GeSb2Te4 (space group I-4m2); DFT-LDA; volume: 30.8 A^3/atom
YLuAl2O6 (space group P-3m1), [0001] axis strained uniaxially by +3.6%; r2SCAN meta-GGA; a-axis lattice constant: 3.369 Å; c-axis lattice parameter: 11.85 Å; crystallographic density Dx: 5.899 g/cm3; mean NN distance: 1.950 Å; shortest bond length from Al to its first coordination sphere: 1.854 Å; largest Al–ligand distance in the first coordination shell: 1.945 Å
NaLiNb2O6 (space group R3), biaxial ε∥ = -0.5%, (10-10) plane; DFT (PBE); strain-induced change in total energy: 0.464 meV atom⁻¹; average in-plane normal stress (+ tensile, − compressive): -0.961 GPa
Sn2TiNbO6 (space group P4/mmm); DFT-LDA; magnetic moment per atom: 0.00 μB per atom
Mn3HgSTe3 (space group P3m1); DFT-LDA; spin polarization near the Fermi level: -39.55 %; largest atomic spin magnetic moment: 4.231 μB
Al2RuFeO6 (space group C2/m); r2SCAN meta-GGA; density of electronic states g(E) within roughly 0.2 eV on either side of the Fermi level: 0.352 states/eV per atom; spin polarization near the Fermi level: -37.13 %; largest atomic spin magnetic moment: 3.746 μB
Sn2CSi5 (space group Cmm2), [100] axis strained uniaxially by -3%; r2SCAN meta-GGA; volume: 20.2 A^3/atom
B2 MgSc, [110] axis strained uniaxially by -2%; DFT (PBEsol); density of electronic states g(E) within roughly 0.2 eV on either side of the Fermi level: 1.243 states/eV per atom; average band velocity magnitude at EF: 2.930 10⁵ m/s; strain-induced change in total energy: 1.451 meV atom⁻¹; σ (uniaxial, tension positive): -1.109 GPa
Ba2TiPbO6 (space group P4/mmm); SevenNet-l3i5 (machine-learned potential); volume: 14.8 A^3/atom
MgZnO2 (space group P3m1); DFT (PBE); hole conductivity effective mass (directional harmonic mean): 0.977 m_e
TiTa2C3 (space group P-3m1); DFT (PBE); density of electronic states g(E) within roughly 0.2 eV on either side of the Fermi level: 0.312 states/eV per atom
Ta2N (space group P-3m1), [0001] axis strained uniaxially by -1.2%; DFT (PBEsol); mean strain normal to the load axis: 0.469 %